LaBrCl$_2$ (P2$_1$/m, no. 11)
functional: r2SCAN+SOC
valence-band Δ$_{SO}$: 0.41 eV
spin splitting of the valence band: 0.00 meV
α (VB spin splitting): 0.00 eV Å
conduction-electron spin splitting: 0.00 meV
CB spin-splitting coefficient α: 0.00 eV Å

Au$_2$AgGa (P4/mmm, no. 123)
functional: r2SCAN meta-GGA
DOS at the Fermi level: 0.30 per eV per atom

LaSnTe (P4/nmm, no. 129)
functional: r2SCAN+rVV10
La 5d PDOS per atom integrated over occupied states: 2.0
La 4f PDOS per atom integrated over occupied states: 0.2
barycentre of the filled part of the La 4f band referenced to the Fermi energy: -1.47 eV
Sn 5s PDOS per atom integrated over occupied states: 1.5
barycentre of the filled part of the Sn 5s band referenced to the Fermi energy: -6.71 eV
Sn 5p PDOS per atom integrated over occupied states: 2.6

Ba$_2$Cu$_2$PaSe$_5$ (C2/m, no. 12)
functional: r2SCAN+rVV10
electron effective mass m*: 0.66 mₑ

scandium aluminate (ScAlO$_3$) (R-3, no. 148)
functional: r2SCAN shifted to the HSE06 gap
refractive index extrapolated to infinite wavelength: 1.88
ε$_∞$: 3.55
RI at 589 nm: 1.91
static electronic birefringence: 0.040
optical birefringence at 589 nm: 0.042
reciprocal dispersive power: 51

Ba$_8$Au$_3$In$_2$ (Cmmm, no. 65)
functional: r2SCAN meta-GGA
volume-normalized absorption cross section of a small nanosphere in water (400–700 nm): 33 μm²/μm³
volume-normalized absorption cross section of a small nanosphere in water (700–1350 nm): 11 μm²/μm³

Sr$_2$InSe$_4$ (P-1, no. 2)
functional: r2SCAN+rVV10
average Bader volume of Sr: 19.7 Å3
average Bader volume of In: 19.4 Å3
average Bader volume of Se: 35.0 Å3

Li2(BH4)(NH2) (R-3)
functional: r2SCAN meta-GGA
B 2p PDOS per atom integrated over occupied states: 2.9
centre of gravity of the occupied B 2p states with respect to the top of the valence band: -2.50 eV
N 2p PDOS per atom integrated over occupied states: 4.6
centre of gravity of the occupied N 2p states with respect to the top of the valence band: -2.15 eV
H 1s PDOS per atom integrated over occupied states: 0.8
centre of gravity of the occupied H 1s states with respect to the top of the valence band: -3.87 eV